{"compound": "MAX-phase AlNTi2", "system": "point defect Ge(Al), 1 in 8", "method": "PET-OMAD-S (machine-learned potential)", "energy of substitution [eV]": -0.33}
{"compound": "Chevrel-phase Mo6S8Sn", "system": "point defect Cl(S) (3-fold site), 1 in 16", "method": "r²SCAN", "energy of substitution [eV]": -0.45}
{"compound": "O6SnSr2Ti", "space_group": "I4/m", "system": "point defect Ga(Sn), 1 in 4", "method": "SevenNet-l3i5 (machine-learned potential)", "energy of substitution [eV]": 0.68}
{"compound": "CdO3Sn2", "space_group": "C2/m", "system": "point defect F(O) (next to 1 Cd and 3 Sn), 1 in 18", "method": "r2SCAN+rVV10", "remark": "doubtful: it includes the strain energy of another functional's geometry", "energy of substitution [eV]": 0.10}